{"formula": "encounter complex in the gas-phase protolytic reaction of Hf(NH₂)F₃ with NH₃ yielding Hf(NH₂)₂F₂ and HF", "case": "calculated as a singlet", "xc": "ωB97X-D3(BJ)", "Hf-F distance (bond that the reaction breaks) [Å]": 1.94, "Hf-F Mayer bond order (bond that the reaction breaks)": 0.92, "H-N distance (bond that the reaction breaks) [Å]": 1.02, "H-N Mayer bond order (bond that the reaction breaks)": 0.97, "Hf-N distance (bond that the reaction forms) [Å]": 2.42, "Hf-N Mayer bond order (bond that the reaction forms)": 0.32}
{"formula": "Ta₃N₅ (tantalum(V) nitride)", "sg": "Cmcm", "case": "Pd on the Ta site, Wyckoff position 4c, coordinated by 6 N at an average distance of 2.08 Å", "xc": "r2SCAN with HSE06 band edges", "remark": "a further charge may be stable", "highest stable charge [e]": 3}
{"formula": "SnO₂ (tin dioxide)", "sg": "P4₂/mnm", "case": "rutile-type, [100] uniaxial tension, all other stress components relaxed", "xc": "RPBE", "true tensile stress (at 15% tensile strain) [GPa]": 14.9, "true tensile stress (at 17.5% tensile strain) [GPa]": 16.4, "true tensile stress (at 20% tensile strain) [GPa]": 17.5, "true tensile stress (at 22.5% tensile strain) [GPa]": 18.0}
{"formula": "monoclinic ZrO2", "sg": "P21/c", "case": "Ta on Zr's site next to Y on Zr's site, charge 0, atom: Ta with 7 O at 1.91 to 2.22 Å, part of the defect", "xc": "PBEsol ΔSCF on r2SCAN geometries", "remark": "such values missed their lab check, which had only other elements; the frozen core may make Ta's shifts 10 to 20% too large", "core-level Ta 4f binding-energy shift (relative to Ta on Zr's site at charge +1) [eV]": -0.24}
{"formula": "5 Mo(C₆H₆)₂(g) + 3/2 Si₂H₆(g) → Mo₅Si₃(s) + 10 C₆H₆(g) + 9/2 H₂(g)", "xc": "RPBE//rev-vdW-DF2", "remark": "this method missed its lab check, putting depositions too far uphill", "electronic reaction energy [eV]": -12.41, "reaction free energy with each gas at 1 bar (200 °C) [eV]": -17.73, "reaction free energy with each gas at 1 bar (300 °C) [eV]": -18.80, "reaction free energy with each gas at 1 bar (400 °C) [eV]": -19.87}
{"formula": "reaction Ni(tmeda)Cl2* → NiCl2* + tmeda* on Al/Ni-terminated NiAl(110) precovered with 6.1 Cl per nm²", "case": "1.64 nm² cell, tmeda: tetramethylethylenediamine", "xc": "harmonic transition-state theory on optB88-vdW//rev-vdW-DF2", "remark": "the same calculation in rev-vdW-DF2 missed its lab check on clean surfaces' barriers; the barrier may be too high, as the path starts above the reactants' lowest state; the search may have missed a lower arrangement of the layer; the path may rise further; any barrier to entering the layer is left out; only an estimate, as no saddle converged; may be too fast, as any rise to the separated fragments isn't counted", "log10 of the reaction probability per collision from the gas (300 °C, if the layer doesn't block it)": 0.0}
{"formula": "Rh interstitial in a-Si₄O₅N₂", "case": "ensemble mean over amorphous models, lowest-energy site in each", "xc": "PBEsol on r2SCAN geometries", "remark": "not checked against measurements; a learned potential made the glass", "transition level above valence band (0/-1) [eV]": 2.01}
{"formula": "non-crystalline In–Ga–Zn oxide with [In]:[Ga]:[Zn] = 10:1:1", "case": "In atom (bonded to 5 O; 2.62 Å from the defect) at interstitial H (charge -1; as H on metal; nearest metals In at 1.8 Å, In at 2.6 Å, In at 2.9 Å, In at 3.0 Å and In at 3.1 Å)", "xc": "HSE06 on r2SCAN geometries", "remark": "such values missed their lab check, which had only other elements; a learned potential made the glass; the structure isn't a minimum in HSE06; usually not the lowest form at this charge", "quadrupole coupling C_Q of ¹¹⁵In [MHz]": -170}
{"formula": "amorphous SiO₂ bearing 4.1 fluorine atoms per square nanometer", "case": "C atom (bonded to 3 H and C) of intact adsorbed BuPO3H2, coverage 0.69 × 10¹⁴ cm⁻²", "xc": "r2SCAN on r2SCAN+rVV10 geometries", "remark": "one small patch, and a learned potential made the glass; the surface is metastable, as it has a lower form", "Bader charge of C (ground state) [e]": 0.02, "Bader charge of C (with the core hole, counting its charge) [e]": -1.08, "adsorbate's gain of Bader electrons with the core hole (which overstates the charge transfer)": 0.05}
{"formula": "rhombohedral perovskite lanthanum aluminate", "case": "pair made of the Al vacancy and the H interstitial, charge -2, C1 symmetry, local vibrational mode: the only one, mainly a stretch of O-H", "xc": "r²SCAN", "remark": "the structure changed as it relaxed", "share of the mode's kinetic energy (on the defect's H)": 0.94, "share of the mode's kinetic energy (on an O 0.98 Å from the defect's H)": 0.06, "angle of the motion from the c axis (for the defect's H) [degrees]": 64}
{"formula": "gaseous NbEtCl4", "case": "name: tetrachloro(ethyl)niobium", "xc": "G0W0@ωB97X-D3(BJ)//ωB97X-D3(BJ)", "remark": "not checked against measurements", "binding energy of occupied level 7 (counted from the highest, with levels of like energy grouped) [eV]": 12.9, "binding energy of occupied level 8 (counted from the highest, with levels of like energy grouped) [eV]": 13.4, "binding energy of occupied level 9 (counted from the highest, with levels of like energy grouped) [eV]": 13.4, "binding energy of occupied level 10 (counted from the highest, with levels of like energy grouped) [eV]": 13.8, "binding energy of occupied level 11 (counted from the highest, with levels of like energy grouped) [eV]": 14.0, "binding energy of occupied level 12 (counted from the highest, with levels of like energy grouped) [eV]": 14.0}
{"formula": "non-crystalline In–Ga–Zn oxide with [In]:[Ga]:[Zn] = 4:1:1", "case": "In atom (with a share of the trapped electrons; neighbours O at 2.12, 2.20, 2.28 and 2.36 Å; nearest metal In at 3.16 Å; 1.87 Å from the defect) at an O vacancy holding one H (charge -1; as H on metal; the missing O was bonded to 4 In; nearest metals In at 1.9 Å, In at 1.9 Å, In at 2.2 Å, In at 2.7 Å and In at 3.9 Å)", "xc": "HSE06 on r2SCAN geometries", "remark": "such values missed their lab check, which had only other elements; a learned potential made the glass; it may ionize in a larger cell; metals trap two of the electrons, and in HSE06 such forms are almost never as stable as charge +1", "quadrupole coupling C_Q of ¹¹⁵In [MHz]": -260, "field-gradient asymmetry η": 0.66}
{"formula": "gas-phase oxidative addition Rh(C2H4)Cp + GeH4 → RhH(C2H4)(GeH3)Cp", "xc": "ωB97X-D3(BJ)", "Ge-H distance (broken bond, in the product) [Å]": 2.28, "Ge-H Mayer bond order (broken bond, in the product)": 0.14, "Rh-Ge distance (new bond in the product) [Å]": 2.38, "Rh-Ge Mayer bond order (new bond in the product)": 0.84, "Rh-H distance (new bond in the product) [Å]": 1.55, "Rh-H Mayer bond order (new bond in the product)": 0.77}
{"formula": "amorphous gallium zinc oxide with an atomic Ga:Zn ratio of 5:1", "case": "Ga atom (bonded to 4 O; 3.89 Å from the defect) at an O vacancy holding one H (charge -1; as H on metal; the missing O was bonded to 2 Ga and 1 Zn; nearest metals Ga at 1.6 Å, Ga at 1.6 Å, Zn at 2.3 Å, Ga at 2.9 Å and Ga at 3.1 Å)", "xc": "LAK on r2SCAN geometries", "remark": "such values missed their lab check; a learned potential made the glass; metals trap two of the electrons", "quadrupole coupling C_Q of ⁷¹Ga [MHz]": -9.9}
{"formula": "a-InGaZnO₄ obtained at a quenching rate of 3 K ps⁻¹", "case": "In atom (bonded to 5 O; 3.80 Å from the defect) at interstitial H (charge -1; as H on metal; nearest metals In at 1.8 Å, Zn at 2.5 Å, Ga at 2.9 Å, In at 3.1 Å and Ga at 3.1 Å)", "xc": "HSE06 on r2SCAN geometries", "remark": "such values missed their lab check, which had only other elements; a learned potential made the glass; usually not the lowest form at this charge; includes a lasting rearrangement of the glass", "quadrupole coupling C_Q of ¹¹⁵In [MHz]": -236}
{"formula": "IrSi (iridium monosilicide)", "sg": "Pnma", "case": "La diffusing by the vacancy mechanism, Si-site species + V_Si pair, cell setting b < a < c, chemical-potential range cut off by elemental precipitation or spontaneous vacancies, stability against other compounds not imposed", "xc": "RPBE on r2SCAN geometries", "remark": "the same calculation in r2SCAN missed its lab check; may not be converged with the cell's size; an upper bound; diffusion in real samples may be far faster", "activation energy of diffusion with equilibrium vacancies (Ir-rich) [eV]": 1.56, "activation energy of diffusion with equilibrium vacancies (Si-rich) [eV]": 2.88}
{"formula": "amorphous indium gallium oxide with an atomic In:Ga ratio of 3:1", "case": "In atom (bonded to 6 O; 3.69 Å from the defect) at interstitial H (charge -1; as H on metal; nearest metals In at 1.8 Å, In at 1.9 Å, In at 2.9 Å, In at 3.2 Å and In at 3.3 Å)", "xc": "HSE06 on r2SCAN geometries", "remark": "such values missed their lab check, which had only other elements; a learned potential made the glass; usually not the lowest form at this charge", "quadrupole coupling C_Q of ¹¹⁵In [MHz]": -243}
{"formula": "O vacancy with 2 N in place of 2 O beside it near the interface of Al2O3 on cation-terminated In0.5Ga0.5As(001)", "case": "depth 0.1 Å in In₀.₅Ga₀.₅As from interface 1, upper cation-terminated In₀.₅Ga₀.₅As(001)/Al₂O₃ interface", "xc": "HISS", "remark": "one site in one model; not checked against measurements", "passivation reaction energy (negative if exothermic) exchanging atoms with N2 molecules and O2 molecules (Fermi level at mid-gap of In0.5Ga0.5As) [eV]": 8.88}
{"formula": "glassy TiO₂", "case": "reaction Ti-O + H2S → Ti-SH + H-O of one molecule with one Ti-O bond, bond selected as typical, Ti–O distance 2.17 Å, first shell of 6 O for the attacked Ti and 3 Ti for the leaving O, Ti–O–Ti angles involving the bond 102°, 112°", "xc": "PBE0-D3(BJ) on r2SCAN+rVV10 geometries", "remark": "a learned potential made the glass; the attacked bond doesn't fully break", "calculated gap of the cell at Γ (at the transition state) [eV]": 4.20, "calculated gap of the cell at Γ (in the product) [eV]": 4.00}
{"formula": "initially bare Si(100), with buckled dimers (p(2×2)), after adding 13.5 F per nm²", "case": "one impact of a neutral 25 eV Ne atom, incident along the normal, aimed at a point 0.1 Å from the highest Si atom, on a line that passes 1.30 Å from F 0.8 Å above the top and 1.50 Å from F 0.6 Å above the top, slab at 0 K", "xc": "r2SCAN molecular dynamics", "remark": "one trajectory, not a mean", "greatest depth of the Ne (below the host's highest atom, negative above it) [Å]": -1.06, "closest approach of the projectile to any F atom [Å]": 1.56, "closest approach of the projectile to any Si atom [Å]": 1.20, "greatest recoil energy of any of the slab's Si atoms [eV]": 8.14, "greatest recoil energy of any of the slab's F atoms [eV]": 3.25}
{"formula": "CaSi₂ (calcium disilicide)", "sg": "R-3m", "case": "rearranged configuration of C initially on the Ca site", "xc": "r²SCAN", "remark": "not checked against measurements; a host atom left its site as it relaxed", "formation energy relative to that of C's most stable site (extreme Ca-rich limit, where a native defect costs no energy) [eV]": 4.37, "formation energy relative to that of C's most stable site (extreme Si-rich limit, where a native defect costs no energy) [eV]": 0.16, "formation energy relative to that of C's most stable site (chemical potentials midway between their two extremes) [eV]": 2.27}
{"formula": "wurtzite AlN with Zn on 16.7% of the cation sites and Ti on 16.7% of the cation sites", "case": "(0001) film at -3% biaxial strain, one quasi-random Al32Zn8Ti8N48 cell, lowest unconstrained path found for polarization reversal in 48 formula units", "xc": "HSE06 on r2SCAN+rVV10 geometries", "calculated band gap (at the transition state) [eV]": 2.3}
{"formula": "AuAl₂ (purple plague)", "sg": "Fm-3m", "case": "Ge diffusing by the vacancy mechanism, substitutional on the Al site, paired with V_Al", "xc": "r²SCAN", "remark": "not checked against measurements; activation energies built on it missed their lab check", "migration barrier (in all three dimensions) [eV]": 1.15, "top of the highest hop in which the guest moves (above the lowest guest-vacancy pair) [eV]": 1.15}
{"formula": "amorphous indium gallium oxide with an atomic In:Ga ratio of 1:5", "case": "O atom (neighbours Ga at 1.83 Å (which has 4 O), Ga at 1.87 Å (3 O), Ga at 1.95 Å (5 O); 3.24 Å from the defect) at an O vacancy holding one H (charge 0; as H on metal; the missing O was bonded to 3 Ga; nearest metals Ga at 1.9 Å, Ga at 1.9 Å, Ga at 2.5 Å, Ga at 3.3 Å and Ga at 3.5 Å)", "xc": "r²SCAN", "remark": "not checked against measurements; a learned potential made the glass; this form is never the stable one in HSE06", "isotropic ¹⁷O hyperfine coupling [MHz]": -57.7, "principal ¹⁷O hyperfine value (smallest in size) [MHz]": -48.6, "principal ¹⁷O hyperfine value (middle in size) [MHz]": -49.0, "principal ¹⁷O hyperfine value (largest in size) [MHz]": -75.6}
{"formula": "gaseous SiPhCl3", "case": "name: trichloro(phenyl)silane", "xc": "G0W0@ωB97X-D3(BJ)//ωB97X-D3(BJ)", "remark": "not checked against measurements", "binding energy of occupied level 18 (counted from the highest, with levels of like energy grouped) [eV]": 23.9, "binding energy of occupied level 19 (counted from the highest, with levels of like energy grouped) [eV]": 25.3, "binding energy of occupied level 20 (counted from the highest, with levels of like energy grouped) [eV]": 26.3, "binding energy of occupied level 21 (counted from the highest, with levels of like energy grouped) [eV]": 26.8}
{"formula": "the reaction Si2H6* → 2 SiH3* on Ni/Si-terminated NiSi(111) precovered with 8.6 CO per nm²", "case": "1.16 nm² cell", "xc": "harmonic transition-state theory on optB88-vdW//rev-vdW-DF2", "remark": "the same calculation in rev-vdW-DF2 missed its lab check on clean surfaces' barriers; the saddle has no imaginary mode on a rigid slab; the surface itself rearranges; the layer rearranges into a higher form than its reference, and a lower one may exist; DFT didn't follow the whole path", "log10 of the reaction probability per collision from the gas (300 °C, if the layer doesn't block it)": -21.0}
{"formula": "pristine Cu(111) surface", "case": "reaction Pt(MeCp)Me3 → Pt(MeCp)Me2* + Me* (dissociative adsorption), in-plane supercell area 0.88 nm²", "xc": "RPBE//r2SCAN+rVV10", "remark": "r2SCAN+rVV10 missed its lab check on barriers; a higher saddle may lie on the way; crowded by its periodic images; other bonds change too", "reverse barrier [eV]": 1.21}
{"formula": "substitutionally Hf-doped MgZnO₂ (Pmc21), Hf_Zn on 3.12% of the Zn sites, 6.6×10²⁰ cm⁻³", "case": "ordered alloy, neutral dopants in a periodic supercell, undoped r2SCAN lattice parameters, without SOC", "xc": "r²SCAN", "remark": "not checked against measurements; the conduction band edge is ill-defined", "shift on doping of the lowest level into which the conduction band edge splits [eV]": -0.220, "spectral weight of the lowest level into which the conduction band edge splits [%]": 78, "shift on doping of the second-lowest level into which the conduction band edge splits [eV]": 0.770, "spectral weight of the second-lowest level into which the conduction band edge splits [%]": 20}
{"formula": "ScF₃(100) (5-fold-coordinated site)", "case": "reaction Sc(OiPr)3* → Sc vacancy + Sc(OiPr)3(g) at a top Sc atom (originally bonded to 5 F), 1.62 nm² slab cell", "xc": "HSE06-D3(BJ)//r2SCAN+rVV10", "remark": "not checked against measurements; a state may be metastable; includes a rearrangement of the surface; the vacancy's form may be peculiar to r2SCAN+rVV10", "desorption energy of the etch product [eV]": 5.64}
{"formula": "aqueous cleavage of the Si-F bond of Si(SiH3)3-F (a cluster model of silicon after a halogen's etch) by HO2⁻ (keeping its O-O bond)", "case": "3 additional explicit water molecules, 1 M etchant, associative mechanism", "xc": "ωB97M-V/SMD//B3LYP-D4", "remark": "this method missed its lab check; another of the molecules may react from a side branch more easily", "Gibbs energy barrier at 25 °C (largest rise from the reactants or any minimum reached first) [kJ/mol]": 35.5, "log10 of the Eyring rate per bond in s⁻¹ (25 °C, 1 mol/L of etchant)": 6.6}
{"formula": "the gas-phase abstraction Ta(CH3O)5 + F → Ta(CH3O)4(HCHO) + HF", "xc": "r2SCAN-D4//ωB97X-D3(BJ)", "remark": "the same calculation in ωB97M-V missed its lab check on activation energies; the saddle lies below the separated products", "activation enthalpy at 298 K (from separated reactants, doublet path) [kJ/mol]": -226.5}
{"formula": "originally bare monoclinic HfO₂(-111) on which O has been replaced by 2 Br at 3.1 per nm²", "case": "recoil ejection of HfBr from the surface, single trajectory, E_recoil = 27.44 eV, HfBr with its bridging ligands kicked collectively along the outward normal, 4 Hf–O + 1 Hf–Br + 1 Br–Hf bonds to the surface, Hf depth 2.50 Å below the top atom, cell area 1.31 nm², 0 K, leaving fragment = kicked atoms + ligands still attached − any lost", "xc": "r2SCAN molecular dynamics", "rise of the departing fragment (at 13.03 fs) [Å]": 0.58, "rise of the departing fragment (at 23.35 fs) [Å]": 1.02, "rise of the departing fragment (at 36.22 fs) [Å]": 1.52, "rise of the departing fragment (at 49.63 fs) [Å]": 2.01, "rise of the departing fragment (at 65.52 fs) [Å]": 2.54, "rise of the departing fragment (at 81.68 fs) [Å]": 3.01}